Relaxed structures from a DFT study of these cases:
- an O vacancy with added 2 H near the interface of monoclinic HfO2(001) on amorphous SiO2
- an O vacancy near the interface of monoclinic HfO2(001) on amorphous SiO2

They can include metastable forms and reference structures, such as a clean host or a free molecule. Learned potentials proposed many of the starting structures, and made any amorphous part.

A periodic cell (H2Hf50O177Si39, charge +2), relaxed in r2SCAN:
268
Lattice="11.4649 0 0 0.1224 11.5557 0 0 0 26.6217" pbc="T T T"
O 0.54 4.077 0.036
O 10.498 1.832 0.086
O 2.899 8.644 0.076
O 7.955 8.839 0.093
O 3.46 11.322 0.084
O 1.203 6.73 0.212
O 6.164 4.161 0.306
O 2.799 2.298 0.51
O 9.663 5.294 0.521
O 0.608 9.312 0.506
O 7.463 0.261 0.612
O 5.491 7.018 0.725
Hf 5.695 11.4 0.655
Hf 3.581 6.785 0.912
Hf 10.014 9.017 0.951
Hf 0.793 2.241 1.193
Hf 7.781 4.498 1.226
Hf 9.141 0.788 1.377
Hf 4.738 3.191 1.368
Hf 2.428 10.103 1.528
Hf 0.153 5.584 1.559
Hf 6.849 7.995 1.65
O 1.207 0.317 1.764
O 8.329 2.694 1.81
O 3.639 4.914 1.753
O 5.884 9.735 1.888
O 10.656 7.358 1.993
O 5.499 1.462 2.372
O 10.156 10.701 2.399
O 0.939 3.78 2.529
O 7.774 6.176 2.451
O 3.316 8.364 2.559
O 10.835 1.76 2.726
O 8.638 8.682 2.707
O 6.329 4.035 2.834
O 1.687 6.281 2.827
O 3.882 10.978 2.77
O 3.566 2.862 3.225
O 10.344 5.121 3.221
O 8.16 0.564 3.274
O 1.276 9.749 3.269
O 5.911 7.585 3.481
Hf 0.243 0.013 3.623
Hf 7.179 2.302 3.669
Hf 2.656 4.634 3.668
Hf 9.524 6.98 3.68
Hf 4.869 9.36 3.723
Hf 4.016 1.066 4.003
Hf 10.887 3.365 4.122
Hf 1.807 7.944 4.102
Hf 8.701 10.312 4.069
Hf 6.352 5.703 4.151
O 1.972 0.81 4.395
O 8.886 3.043 4.518
O 4.356 5.394 4.487
O 11.257 7.586 4.548
O 6.69 10.036 4.462
O 5.904 1.329 5.046
O 10.581 10.556 5.044
O 1.337 3.65 5.092
O 8.249 5.943 5.106
O 3.685 8.257 5.155
O 11.178 1.479 5.325
O 4.409 10.738 5.342
O 6.641 3.804 5.424
O 2.098 6.095 5.414
O 8.973 8.406 5.352
O 3.639 2.073 5.906
O 10.532 4.414 5.936
O 1.408 8.992 5.92
O 8.321 11.33 5.92
O 5.99 6.633 6.045
Hf 1.635 1.757 6.237
Hf 8.528 4.078 6.336
Hf 10.889 8.67 6.289
Hf 6.324 10.99 6.271
Hf 3.967 6.381 6.354
Hf 9.939 0.441 6.685
Hf 5.357 2.767 6.709
Hf 0.812 5.077 6.741
Hf 7.73 7.378 6.743
Hf 3.156 9.669 6.714
O 2.175 11.461 7.018
O 6.772 9.165 7.124
O 9.017 2.264 7.163
O 4.435 4.568 7.16
O 11.359 6.886 7.197
O 10.928 10.316 7.645
O 6.276 1.079 7.683
O 1.707 3.385 7.704
O 8.598 5.701 7.751
O 4.06 7.985 7.772
O 0.154 1.326 7.926
O 4.831 10.56 7.931
O 2.49 5.943 8.042
O 9.393 8.247 7.994
O 7.075 3.647 8.079
O 8.863 0.1 8.531
O 2.077 9.336 8.522
O 4.337 2.468 8.557
O 11.147 4.705 8.574
O 6.697 7.078 8.689
Hf 1.156 11.147 8.827
Hf 7.972 1.881 8.92
Hf 5.71 8.86 8.935
Hf 3.382 4.247 8.96
Hf 10.29 6.569 8.963
Hf 4.785 0.629 9.265
Hf 0.265 2.912 9.3
Hf 9.419 9.836 9.328
Hf 7.089 5.266 9.408
Hf 2.557 7.578 9.423
O 2.78 0.323 9.617
O 7.442 9.594 9.778
O 9.715 2.442 9.9
O 5.137 4.925 9.895
O 0.576 7.083 9.877
O 11.339 10.087 10.174
O 6.655 0.893 10.31
O 2.084 3.203 10.293
O 8.991 5.51 10.362
O 4.474 7.785 10.405
O 0.523 0.993 10.533
O 5.17 10.283 10.525
O 7.419 3.357 10.717
O 2.884 5.645 10.663
O 9.71 7.964 10.674
O 4.396 1.643 11.085
O 2.127 8.784 11.134
O 11.346 4.018 11.155
O 9.048 11.066 11.182
Hf 9.377 3.868 11.337
Hf 2.387 1.264 11.453
O 6.747 6.191 11.534
Hf 7.099 10.566 11.612
Hf 4.726 5.985 11.655
Hf 0.151 8.108 11.675
Hf 10.901 11.298 11.766
Hf 6.145 2.239 11.865
Hf 3.851 9.51 11.891
Hf 1.629 4.618 12.058
O 2.896 11.15 12.304
Hf 8.375 7.159 12.364
O 5.032 3.898 12.535
O 7.591 8.901 12.452
O 1.463 6.826 12.645
O 11 9.64 12.711
O 2.577 2.9 12.832
O 7.338 0.795 12.943
O 10.407 6.804 13.027
O 4.007 7.762 13.009
O 5.461 10.629 13.068
O 0.437 0.682 13.221
O 9.337 4.562 13.204
O 3.336 5.429 13.327
O 4.807 1.643 13.623
H 9.6 1.724 13.565
Si 4.003 3.139 13.59
O 7.386 3.082 13.564
O 0.484 4.659 13.648
Si 2.741 6.92 13.644
H 7.827 3.943 13.738
Si 10.562 5.397 13.941
Si 8.194 1.697 14.027
Si 4.983 0.095 14.28
O 8.025 6.828 14.306
O 1.502 9.901 14.319
Si 0.691 11.335 14.557
O 3.805 11.112 15.009
O 3.795 3.473 15.109
O 2.302 7.483 15.09
O 10.657 10.997 15.119
O 6.055 0.255 15.464
O 10.387 5.304 15.536
O 8.935 8.997 15.461
O 8.116 1.619 15.625
Si 1.566 8.855 15.573
Si 8.163 7.581 15.732
O 1.415 0.479 15.762
O 11.494 8.643 16.001
Si 10.255 9.708 16.042
Si 2.835 11.197 16.299
O 6.707 7.835 16.358
Si 6.713 1.35 16.462
O 5.851 2.721 16.554
Si 4.477 3.599 16.565
O 2.409 9.671 16.703
O 4.696 5.181 16.756
O 8.949 6.795 16.932
Si 10.203 5.788 17.079
O 3.435 0.413 17.498
O 10.011 10.205 17.537
O 3.393 3.05 17.613
O 0.076 6.544 17.571
O 4.529 7.713 17.651
Si 6.055 8.273 17.765
O 6.973 0.764 17.922
Si 4.139 6.16 17.934
O 6.295 9.855 17.894
O 2.559 6.011 18.09
O 9.964 4.622 18.207
Si 3.029 1.699 18.417
O 1.459 1.608 18.731
Si 1.143 6.345 18.769
Si 6.917 10.991 18.864
O 6.66 7.612 19.127
Si 9.959 10.522 19.115
O 4.92 5.642 19.249
O 10.668 0.314 19.4
O 8.377 10.648 19.487
O 1.271 7.689 19.632
O 3.967 1.679 19.708
Si 10.676 4.33 19.675
O 0.627 5.119 19.685
Si 0.302 1.402 19.855
O 10.684 9.336 19.945
O 10.95 2.777 19.963
Si 6.128 6.378 20.032
O 5.807 11.202 20.012
O 7.358 5.385 20.297
Si 0.674 8.884 20.514
O 1.755 10.105 20.48
Si 4.748 0.732 20.755
O 9.783 4.844 20.921
O 1.058 0.961 21.236
O 5.812 1.666 21.521
Si 8.311 4.971 21.54
O 5.48 6.796 21.467
O 3.571 0.017 21.633
Si 2.103 11.221 21.624
O 5.231 4.168 21.983
O 7.753 3.542 22.127
O 0.508 8.43 22.063
Si 6.249 2.962 22.361
Si 5.041 5.677 22.554
O 8.276 6.15 22.678
O 3.545 5.804 23.086
O 1.634 10.584 23.058
Si 0.698 9.282 23.421
O 6.078 2.457 23.902
O 5.99 5.821 23.86
Si 7.391 6.582 23.982
O 10.724 9.737 23.978
O 7.133 8.153 24.24
O 10.158 0.667 24.307
O 11.231 2.974 24.397
O 1.72 4.652 24.352
Si 3.228 5.156 24.542
O 8.257 10.435 24.502
O 3.546 1.422 24.58
O 1.325 8.362 24.593
O 10.722 5.498 24.743
Si 9.794 10.752 24.795
Si 4.824 2.421 24.893
O 4.155 3.88 24.944
Si 0.336 4.345 25.041
Si 11.1 1.599 25.184
O 8.149 6.013 25.309
Si 7.273 9.401 25.276
O 1.138 1.081 25.673
O 3.46 6.213 25.689
O 5.936 10.172 25.719
Si 9.695 6.204 25.763
Si 2.773 1.094 25.967
O 10.156 7.71 26.009
Si 1.395 8.209 26.187
O 5.231 1.821 26.37
O 9.973 10.768 26.419

A periodic cell (H2Hf50O177Si39, charge +3, net moment 1 μB), relaxed in r2SCAN:
268
Lattice="11.4649 0 0 0.1224 11.5557 0 0 0 26.6217" pbc="T T T"
O 10.502 1.847 0.106
O 0.533 4.083 0.055
O 2.923 8.642 0.097
O 7.971 8.839 0.093
O 3.462 11.33 0.078
O 1.216 6.733 0.245
O 6.198 4.151 0.298
O 2.816 2.305 0.508
O 9.668 5.325 0.513
O 0.63 9.319 0.519
O 7.481 0.282 0.606
Hf 5.718 11.409 0.621
O 5.518 7.011 0.747
Hf 3.605 6.789 0.94
Hf 10.036 9.026 0.958
Hf 0.807 2.252 1.197
Hf 7.802 4.513 1.229
Hf 4.755 3.194 1.337
Hf 9.157 0.795 1.38
Hf 2.446 10.116 1.527
Hf 0.159 5.59 1.566
Hf 6.872 8.012 1.651
O 1.22 0.326 1.768
O 8.357 2.714 1.829
O 3.662 4.913 1.763
O 5.899 9.752 1.884
O 10.678 7.373 2.019
O 5.519 1.484 2.359
O 10.176 10.716 2.416
O 0.955 3.794 2.54
O 7.798 6.193 2.466
O 3.335 8.38 2.574
O 10.857 1.774 2.743
O 8.658 8.697 2.725
O 6.349 4.058 2.827
O 1.708 6.29 2.835
O 3.894 10.994 2.773
O 3.585 2.872 3.22
O 10.345 5.125 3.229
O 8.167 0.572 3.27
O 1.29 9.758 3.276
O 5.933 7.608 3.487
Hf 0.266 0.024 3.625
Hf 7.199 2.321 3.653
Hf 2.682 4.642 3.66
Hf 9.546 6.994 3.692
Hf 4.89 9.378 3.711
Hf 4.036 1.082 3.989
Hf 10.911 3.379 4.127
Hf 6.376 5.723 4.141
Hf 1.821 7.955 4.097
Hf 8.734 10.333 4.07
O 1.992 0.834 4.394
O 4.375 5.432 4.476
O 6.72 10.046 4.472
O 8.912 3.027 4.555
O 11.277 7.574 4.587
O 5.921 1.348 5.043
O 1.355 3.666 5.098
O 8.271 5.958 5.128
O 10.605 10.572 5.054
O 3.7 8.276 5.153
O 11.203 1.497 5.345
O 4.432 10.751 5.34
O 6.662 3.827 5.393
O 2.112 6.111 5.422
O 9.005 8.426 5.394
O 3.66 2.091 5.905
O 10.557 4.457 5.948
O 1.429 9.003 5.925
O 8.347 11.39 5.913
O 6.014 6.663 6.046
Hf 1.661 1.788 6.227
Hf 6.356 11.009 6.249
Hf 8.553 4.105 6.322
Hf 3.989 6.42 6.33
Hf 10.92 8.676 6.315
Hf 9.973 0.452 6.688
Hf 5.384 2.802 6.675
Hf 0.832 5.112 6.743
Hf 3.174 9.691 6.695
Hf 7.751 7.399 6.76
O 2.178 11.475 6.999
O 4.435 4.59 7.118
O 6.821 9.203 7.143
O 9.134 2.327 7.247
O 11.405 6.919 7.285
O 10.95 10.333 7.637
O 6.33 1.118 7.676
O 1.71 3.419 7.706
O 8.641 5.724 7.784
O 4.066 8.019 7.764
O 4.867 10.591 7.919
O 0.175 1.345 7.965
O 7.101 3.683 7.995
O 2.503 5.984 8.041
O 9.414 8.241 8.083
O 8.854 0.106 8.525
O 4.386 2.504 8.545
O 2.078 9.357 8.523
O 11.156 4.732 8.633
O 6.707 7.105 8.675
Hf 1.199 11.171 8.809
Hf 7.983 1.916 8.887
Hf 3.431 4.294 8.919
Hf 5.709 8.873 8.921
Hf 10.334 6.589 9.049
Hf 4.86 0.66 9.222
Hf 0.282 2.94 9.307
Hf 9.379 9.865 9.345
Hf 7.181 5.288 9.366
Hf 2.562 7.598 9.425
O 2.842 0.377 9.558
O 5.195 5.002 9.828
O 7.418 9.545 9.836
O 0.58 7.142 10.023
O 9.73 2.242 10.153
O 11.256 10.319 10.153
O 6.719 0.893 10.3
O 2.1 3.277 10.253
O 9.048 5.501 10.428
O 4.462 7.83 10.388
O 7.429 3.415 10.532
O 5.137 10.315 10.544
O 0.634 1.139 10.557
O 2.931 5.668 10.612
O 9.787 8.065 10.87
O 4.507 1.675 11.046
O 2.112 8.865 11.115
O 11.321 3.959 11.239
O 8.963 11.035 11.184
Hf 2.552 1.342 11.356
Hf 9.323 3.787 11.434
Hf 10.624 0.146 11.538
O 6.829 6.294 11.524
Hf 4.826 6.037 11.57
Hf 7.017 10.532 11.642
Hf 6.286 2.254 11.832
Hf 0.257 8.248 11.81
Hf 3.803 9.584 11.927
Hf 1.655 4.651 11.963
O 2.731 11.212 12.273
Hf 8.42 7.241 12.439
O 5.253 3.984 12.476
O 1.569 6.797 12.576
O 7.552 8.93 12.584
O 11.245 10.119 12.634
O 2.692 2.973 12.743
O 8.191 2.791 12.917
O 7.171 0.622 12.989
O 4.034 7.763 12.974
O 5.27 10.665 13.109
O 3.456 5.356 13.217
O 10.569 7.052 13.247
O 9.475 4.84 13.329
O 0.061 0.714 13.416
Si 4.106 3.353 13.513
O 4.979 1.841 13.559
Si 2.842 6.83 13.597
O 0.591 4.737 13.651
Si 8.286 1.448 13.884
H 8.756 4.644 13.948
H 0.254 1.443 14.018
Si 10.812 5.629 14.075
O 1.404 9.285 14.056
Si 4.913 0.285 14.222
Si 0.356 10.659 14.19
O 8.035 6.769 14.356
O 3.437 0.205 14.808
O 3.852 3.575 15.048
O 10.437 10.283 14.972
O 2.426 7.158 15.113
O 7.914 1.789 15.415
O 5.911 0.242 15.477
Si 1.787 8.602 15.52
O 1.159 11.398 15.47
O 10.629 5.431 15.645
Si 8.095 7.195 15.925
Si 2.664 11.178 16.015
O 9.201 8.351 16.122
O 2.883 9.571 16.19
O 0.402 8.533 16.322
Si 10.435 9.344 16.299
Si 6.632 1.371 16.396
O 6.653 7.68 16.414
O 5.731 2.695 16.63
Si 4.363 3.579 16.578
O 4.56 5.138 16.895
O 8.563 6.003 16.944
Si 10.092 5.538 17.203
O 2.937 0.332 17.377
O 3.182 2.955 17.469
O 4.394 7.707 17.604
O 10.293 10.244 17.602
Si 5.927 8.247 17.744
O 7.048 0.713 17.789
O 6.231 9.827 17.785
O 11.111 6.578 17.909
O 2.316 6.085 17.982
Si 3.927 6.189 17.966
O 10.112 4.237 18.181
Si 2.803 1.637 18.327
Si 6.919 10.949 18.738
O 1.28 1.698 18.818
Si 0.965 6.334 18.846
O 6.478 7.648 19.151
Si 9.981 10.497 19.168
O 8.367 10.541 19.343
O 4.626 5.771 19.361
O 3.88 1.525 19.5
O 10.58 0.314 19.59
Si 10.673 4.216 19.749
O 0.614 5.034 19.741
O 1.219 7.645 19.72
O 5.847 11.214 19.908
Si 0.241 1.381 20.026
O 10.645 9.308 20.04
Si 5.939 6.423 20.06
O 7.165 5.397 20.244
O 10.906 2.74 20.311
O 1.736 10.062 20.507
Si 4.721 0.71 20.613
Si 0.64 8.857 20.587
O 9.644 4.916 20.772
O 1.097 0.906 21.325
O 5.708 1.75 21.343
Si 8.188 4.995 21.439
O 5.415 6.851 21.536
Si 2.152 11.162 21.643
O 3.735 11.528 21.558
O 7.674 3.55 22.028
O 5.158 4.209 21.996
O 0.5 8.407 22.133
Si 6.17 2.973 22.27
Si 5 5.708 22.603
O 8.202 6.154 22.598
O 1.74 10.522 23.091
O 3.511 5.836 23.151
Si 0.752 9.267 23.469
O 6.025 2.39 23.79
O 5.978 5.825 23.891
Si 7.386 6.582 23.946
O 10.803 9.772 24.042
O 7.142 8.153 24.227
O 10.148 0.685 24.326
O 11.187 3 24.416
O 1.75 4.572 24.391
O 8.297 10.415 24.502
O 3.525 1.42 24.566
Si 3.236 5.13 24.583
O 1.361 8.321 24.623
Si 4.826 2.395 24.847
O 10.78 5.543 24.75
Si 9.822 10.763 24.818
O 4.199 3.87 24.952
Si 0.341 4.348 25.056
Si 11.088 1.621 25.196
O 8.193 6.019 25.247
Si 7.298 9.391 25.264
O 1.132 1.11 25.685
O 3.459 6.171 25.745
Si 9.717 6.228 25.747
O 5.964 10.173 25.706
Si 2.771 1.102 25.961
O 10.175 7.731 26.021
Si 1.418 8.204 26.214
O 5.251 1.809 26.328
O 9.984 10.786 26.447

A periodic cell (H2Hf50O177Si39, charge +3, net moment 1 μB), relaxed in r2SCAN:
268
Lattice="11.4649 0 0 0.1224 11.5557 0 0 0 26.6217" pbc="T T T"
O 0.535 4.101 0.037
O 3.421 11.332 0.048
O 10.504 1.866 0.097
O 2.86 8.668 0.096
O 7.943 8.85 0.117
O 1.172 6.758 0.215
O 6.174 4.179 0.277
O 2.771 2.296 0.488
O 9.65 5.308 0.516
O 0.558 9.351 0.476
O 7.37 0.351 0.656
O 5.449 7.029 0.742
Hf 5.475 11.41 0.784
Hf 3.535 6.792 0.919
Hf 9.988 9.007 0.97
Hf 0.801 2.261 1.19
Hf 7.782 4.493 1.214
Hf 4.738 3.227 1.338
Hf 9.222 0.801 1.423
Hf 2.364 10.105 1.535
Hf 0.138 5.59 1.562
O 3.611 4.908 1.729
Hf 6.835 7.97 1.659
O 1.178 0.328 1.765
O 8.294 2.656 1.767
O 5.888 9.718 1.89
O 10.641 7.365 1.998
O 5.51 1.449 2.324
O 10.161 10.693 2.416
O 0.923 3.772 2.537
O 7.758 6.162 2.45
O 3.29 8.386 2.564
O 10.792 1.75 2.716
O 8.627 8.676 2.717
O 3.927 11.014 2.653
O 6.314 4.02 2.802
O 1.689 6.278 2.814
O 8.144 0.551 3.25
O 3.584 2.861 3.206
O 10.332 5.119 3.217
O 1.265 9.755 3.278
O 5.902 7.583 3.491
Hf 0.226 0.014 3.652
Hf 7.162 2.299 3.666
Hf 2.642 4.626 3.672
Hf 9.509 6.977 3.698
Hf 4.853 9.345 3.714
Hf 3.989 1.067 4.005
Hf 10.876 3.368 4.136
Hf 1.79 7.931 4.118
Hf 8.682 10.303 4.087
Hf 6.336 5.688 4.152
O 1.965 0.8 4.382
O 8.872 3.036 4.492
O 4.338 5.396 4.464
O 6.67 10.035 4.451
O 11.241 7.572 4.555
O 5.878 1.323 5.014
O 1.33 3.643 5.091
O 8.238 5.935 5.109
O 3.669 8.249 5.15
O 10.563 10.556 5.053
O 11.17 1.474 5.319
O 4.372 10.735 5.297
O 6.621 3.789 5.371
O 2.077 6.086 5.406
O 8.96 8.4 5.36
O 3.616 2.057 5.892
O 10.517 4.399 5.94
O 1.384 8.975 5.921
O 8.294 11.332 5.913
O 5.976 6.601 6.043
Hf 1.614 1.755 6.257
Hf 8.501 4.076 6.325
Hf 10.868 8.644 6.317
Hf 6.293 10.979 6.26
Hf 3.948 6.373 6.353
Hf 9.922 0.431 6.696
Hf 5.334 2.772 6.693
Hf 3.129 9.665 6.715
Hf 0.794 5.07 6.764
Hf 7.712 7.366 6.761
O 2.143 11.453 7.01
O 9.007 2.263 7.144
O 4.389 4.549 7.131
O 6.742 9.15 7.093
O 11.331 6.865 7.218
O 10.903 10.299 7.648
O 6.247 1.074 7.654
O 1.674 3.366 7.707
O 8.592 5.675 7.77
O 4.033 7.972 7.758
O 0.121 1.315 7.936
O 4.804 10.552 7.9
O 7.035 3.654 7.977
O 2.467 5.93 8.031
O 9.372 8.224 8.009
O 8.841 0.098 8.521
O 4.318 2.46 8.54
O 2.054 9.325 8.512
O 11.137 4.693 8.614
O 6.682 7.067 8.674
Hf 1.127 11.134 8.841
Hf 7.914 1.885 8.872
Hf 5.685 8.838 8.917
Hf 3.352 4.232 8.957
Hf 10.257 6.542 9.012
Hf 4.746 0.62 9.258
Hf 0.209 2.891 9.34
Hf 9.395 9.837 9.334
Hf 7.084 5.235 9.395
Hf 2.538 7.563 9.423
O 2.747 0.319 9.609
O 7.42 9.552 9.743
O 9.652 2.431 9.916
O 5.114 4.934 9.856
O 0.562 7.068 9.882
O 11.311 10.085 10.187
O 6.646 0.849 10.269
O 2.034 3.199 10.291
O 8.965 5.451 10.431
O 4.461 7.759 10.386
O 0.491 0.975 10.534
O 7.319 3.348 10.52
O 5.144 10.258 10.495
O 2.864 5.614 10.644
O 9.705 7.933 10.691
O 4.387 1.623 11.069
O 2.12 8.782 11.112
O 9.009 11.015 11.171
O 11.268 3.911 11.272
Hf 9.261 3.739 11.406
Hf 2.361 1.239 11.471
O 6.746 6.167 11.54
Hf 4.734 5.965 11.636
Hf 7.051 10.497 11.588
Hf 0.169 8.131 11.671
Hf 6.188 2.183 11.811
Hf 10.859 11.31 11.789
Hf 3.855 9.481 11.889
Hf 1.62 4.591 12.039
O 2.924 11.133 12.286
Hf 8.391 7.134 12.362
O 7.565 8.844 12.432
O 5.141 3.849 12.563
O 1.49 6.822 12.616
O 11.007 9.656 12.717
O 2.622 2.895 12.796
O 7.175 0.595 12.947
O 8.068 2.797 12.875
O 4.032 7.719 12.982
O 10.476 6.875 13.055
O 5.409 10.51 13.068
O 0.533 0.663 13.182
O 3.356 5.393 13.274
O 9.414 4.718 13.365
H 9.638 0.952 13.536
O 4.843 1.597 13.605
Si 4.053 3.096 13.566
Si 2.768 6.883 13.619
O 0.557 4.707 13.697
Si 8.279 1.461 13.796
H 8.745 4.415 13.993
Si 10.732 5.564 14.039
Si 5.023 0.037 14.26
O 8.087 6.845 14.327
O 1.576 9.866 14.282
Si 0.78 11.311 14.523
O 3.858 11.09 15.037
O 3.809 3.462 15.071
O 2.341 7.441 15.069
O 10.752 10.978 15.097
O 6.106 0.203 15.434
O 8.049 1.762 15.359
Si 1.615 8.825 15.545
O 8.97 9.029 15.484
O 10.541 5.457 15.619
O 1.48 0.465 15.734
Si 8.192 7.615 15.749
O 11.531 8.597 15.931
Si 10.329 9.703 16.023
Si 6.758 1.376 16.337
O 6.727 7.857 16.349
Si 2.877 11.177 16.313
O 5.855 2.715 16.5
Si 4.48 3.595 16.53
O 4.678 5.179 16.735
O 2.425 9.648 16.692
O 8.959 6.833 16.967
Si 10.252 5.892 17.172
O 3.437 0.388 17.538
O 10.152 10.23 17.515
O 3.397 3.035 17.57
O 4.544 7.723 17.625
O 0.073 6.684 17.729
Si 6.062 8.308 17.749
O 7.12 0.781 17.78
Si 4.153 6.171 17.919
O 6.305 9.892 17.851
O 2.571 6.041 18.116
O 10.016 4.68 18.247
Si 3.038 1.709 18.411
O 1.469 1.639 18.735
Si 6.98 11.045 18.767
Si 1.19 6.386 18.862
O 6.657 7.666 19.127
Si 10.019 10.539 19.089
O 4.96 5.658 19.221
O 10.701 0.334 19.438
O 8.425 10.656 19.403
O 3.98 1.738 19.702
Si 10.71 4.364 19.722
O 0.671 5.135 19.743
O 1.366 7.693 19.771
Si 0.33 1.434 19.874
O 10.73 9.339 19.916
O 5.881 11.318 19.914
O 10.967 2.805 19.997
Si 6.139 6.42 20.021
O 7.383 5.449 20.31
Si 0.702 8.924 20.547
O 1.783 10.141 20.505
Si 4.796 0.782 20.713
O 9.803 4.884 20.959
O 1.111 1.004 21.25
O 5.849 1.701 21.516
O 5.465 6.819 21.454
O 3.636 0.035 21.598
Si 8.323 5.03 21.558
Si 2.16 11.264 21.626
O 5.217 4.186 21.97
O 0.458 8.534 22.105
O 7.751 3.609 22.157
Si 6.254 3.001 22.36
Si 5.028 5.696 22.534
O 8.272 6.217 22.698
O 3.537 5.82 23.086
O 1.694 10.64 23.078
Si 0.73 9.365 23.453
O 5.976 5.83 23.848
O 6.066 2.491 23.903
Si 7.358 6.614 23.991
O 10.801 9.843 24.11
O 10.072 0.738 24.347
O 7.039 8.175 24.295
O 11.213 3.015 24.395
O 1.715 4.675 24.355
Si 3.224 5.18 24.543
O 8.257 10.408 24.49
O 3.53 1.447 24.554
O 1.347 8.387 24.587
O 10.713 5.532 24.745
Si 9.761 10.811 24.827
Si 4.811 2.441 24.886
O 4.138 3.9 24.978
Si 0.329 4.381 25.04
Si 11.076 1.645 25.178
O 8.126 6.051 25.32
Si 7.262 9.419 25.308
O 1.107 1.083 25.638
O 3.438 6.243 25.691
Si 9.676 6.226 25.759
O 5.996 10.29 25.813
Si 2.739 1.113 25.922
O 10.136 7.734 26.013
Si 1.365 8.231 26.177
O 5.194 1.83 26.371
O 9.829 10.849 26.48
